Calculated properties

PBE+D3(BJ) gives hexagonal close-packed elemental silver (remark: without LO-TO splitting) a top zone-centre optical mode of 184 1/cm. r2SCAN meta-GGA predicts that In6Ga2Te7S (#38) (-1% uniaxial strain along [100]) has a unit cell dimension a of 6.851 Å, a b lattice parameter of 12.05 Å, a unit-cell edge length c of 12.08 Å, a ρ_calc of 5.841 g cm⁻³, an average nearest-neighbour interatomic distance of 2.826 Å and a shortest S–X distance (X in the first shell) of 2.494 Å. HSE06 hybrid DFT predicts that VCuCl2F (C2/m) (at 6 GPa) has a calculated band gap of 3.08 eV. MACE-MPA-0 (machine-learned potential) gives TiHf2NbO8 (#3) a frequency of the lowest Γ-point optical mode (negative values denote imaginary frequencies) of 80.69 1/cm. DFT-LDA predicts that Ba2ZrTiSe6 (#25) (at 1.5 GPa) (remark: doubtful: the k-mesh, or the interpolation on it, may be too coarse) has a DOS near EF (about ±0.2 eV) of 0.171 states/eV per atom. r2SCAN+rVV10 gives La3InO (#221) (on the lattice of Pr3InO) a ν_VRH of 0.271, a polycrystalline longitudinal sound velocity of 4.488 km/s, a polycrystalline shear wave velocity of 2.515 km/s and a ΘD (elastic) of 285.3 K. DFT (PBE) predicts that In3PAsSb (P3m1) has a bulk modulus B0 of 46 GPa. PBE+D3(BJ) predicts that TaAsCl (#187) (P-6m2 order with 33% unlike pairs) has a DOS near EF (about ±0.4 eV) of 0.474 states/eV per atom. DFT (PBE) predicts that iron disulphide (#58) (on the lattice of FeSe2) (remark: doubtful) has an electron effective mass of 1.65 m_0. DFT (PBEsol) gives O3-sodium cobalt oxide an elastic tensor component C33 of 227.4 GPa and an elastic tensor component C44 of 76.67 GPa. As measured, MnAs (P63/mmc) has a formation enthalpy of -57.3 kJ/mol (kaneite, single crystal, 298.15 K). DFT (PBE) predicts that α-manganese monoarsenide (#194) has a formation energy from the elements of -0.24 eV per atom. PET-OMAD-S (machine-learned potential) predicts that Tl3AsSe2S (#8) (-1.6% uniaxial strain along [001]) has an atomic volume of 26.9 A^3/atom. DFT-LDA gives yttrium orthoniobate (#115) (remark: doubtful) an electron effective mass of 0.57 m_0. DFT (PBEsol) predicts that Pb5Se3Te2 (#12) (+1% biaxial strain in the (001) plane) has a unit cell dimension a of 14.78 Å, a b lattice parameter of 4.457 Å, a unit-cell edge length c of 10.69 Å, a ρ_calc of 8.267 g cm⁻³, an average nearest-neighbour interatomic distance of 3.089 Å and a shortest Se–X distance (X in the first shell) of 3.041 Å. DFT (PBEsol) gives BaHfV2O7 (#74) a formation energy from the elements of -2.72 eV per atom. DFT (PBEsol) predicts that Zn3Pt3Si2 (Pmmm) (at 12 GPa) has an atomic volume of 13.2 A^3/atom. r2SCAN meta-GGA gives LaGdV2O6 (#123) (remark: not the ground state; doubtful) a DOS near EF (about ±0.2 eV) of 0.872 states/eV per atom, a spin polarisation near the Fermi level of 33.86 % and a largest on-site spin moment of 6.949 μ_B. DFT (PBE) predicts that L10 TiGa has a DOS near EF (about ±0.2 eV) of 0.734 states/eV per atom and a Fermi velocity averaged over the Fermi surface of 4.135 10⁵ m/s. DFT-LDA gives NaInF4 (#166) a bulk modulus B0 of 77 GPa. DFT (PBEsol) gives TaNbCo4 (#166) (+4.5% biaxial strain in the (0001) plane) a magnetization M of 0.27 Bohr magnetons per atom. DFT (PBEsol) predicts that Hf3NbO8 (#221) (remark: doubtful) has a DOS near EF (about ±0.4 eV) of 0.326 states/eV per atom. In the lab, MgS (Fm-3m) shows a refractive index of 2.271 (at 589 nm, 298 K). In the lab, MgS (rock-salt, Fm-3m) shows an electronic permittivity of 5.11. r2SCAN meta-GGA gives magnesium sulphide (#186) a frequency of the lowest Γ-point optical mode (negative values denote imaginary frequencies) of 36.73 1/cm, an average high-frequency dielectric constant of 3.760, a directionally averaged long-wavelength refractive index of 1.939 and an extraordinary minus ordinary refractive index of 0.005. DFT (PBE) gives LiAgP2S6 (C2) a calculated minimum direct band gap of 1.492 eV. DFT (PBE) gives a two-dimensional structure of vanadium(IV) telluride (on the lattice of TaTe2) a largest on-site spin moment of 1.213 μ_B.